Simulation summary

Si3GeO8 [C2], +1.12% shear strain between [010] and [001] by DFT (PBEsol) -> mean nearest-neighbor separation 1.633 Å, minimum first-shell distance around Si 1.618 Å, maximum distance from Si to its first-shell neighbors 1.632 Å
Sc5GaN6 [C2/m] by PET-MAD-S 1.6+D3(BJ) (machine-learned potential) -> average volume per atom 10.9 A^3/atom
rock-salt LiCl, +2% biaxial strain in the (001) plane by HSE06@PBE -> calculated E_gap 7.61 eV [measured: unstrained LiCl (rock salt, Fm-3m): band gap 9.4 eV (mostly low-temperature values)]
MgZnTe2 [P-4m2], +2.4% biaxial strain in the (110) plane by DFT (LDA) -> mh* (harmonic average over directions) 0.243 m₀